DFT results

According to LDA, Pt3Pd (space group P63/mmc, #194) has a density of states within about 0.2 eV of the Fermi level of 1.904 states/eV per atom.
At the PBEsol level, the (0001) surface of Fe6ZrGe4 (space group R-3m) (6.6 Å film) (remark: not the ground state; doubtful) shows a density of states within about 0.2 eV of the Fermi level of 0.964 states/eV per atom and a spin polarisation near the Fermi level of -23.95 %.
According to N12, the (110) surface of Sr5AgZn4 (space group P4/mmm) (10.7 Å film) (remark: doubtful) has a density of states within about 0.2 eV of the Fermi level of 0.878 states/eV per atom.
According to vdW-DF3-opt1, the Ti2RhSi2(100) surface (space group P4/mbm, #127) (thickness t = 6.1 Å) has a density of states within about 0.2 eV of the Fermi level of 0.836 states/eV per atom.